Simulation summary

r2SCAN meta-GGA gives Ag8 In1 Zn4 (C2/m) an E_f of -0.02 eV per atom.
r²SCAN+U predicts that Sr16CuNi15O48 (P-1) has an E_f of -1.84 eV per atom.
r²SCAN+rVV10 predicts that H1 In1 S2 (Pmn2₁) has an E_f of -0.54 eV per atom.
r2SCAN meta-GGA predicts that C2 Co1 Nd1 (Cc) has an E_f of -0.31 eV per atom.
r2SCAN meta-GGA gives In1 Li2 Mg1 (Fm3̄m) an E_f of -0.27 eV per atom.
HSEsol gives Al16 As31 Bi1 Ga16 (Fmm2) an E_f of -0.50 eV per atom.
r2SCAN meta-GGA gives monoclinic zirconia (P2₁/c) (spin-restricted) an E_f of -3.74 eV per atom. Experiment gives ZrO2 (baddeleyite, P21/c) a formation enthalpy of -1100.6 kJ/mol, or -3.8023 eV/atom.
r²SCAN+U+rVV10 gives NiO(OH) (nickel oxyhydroxide) (Cm) an E_f of -0.99 eV per atom. Experiment gives NiO(OH) (phase not stated) a formation enthalpy of -391.2 kJ/mol (298 K).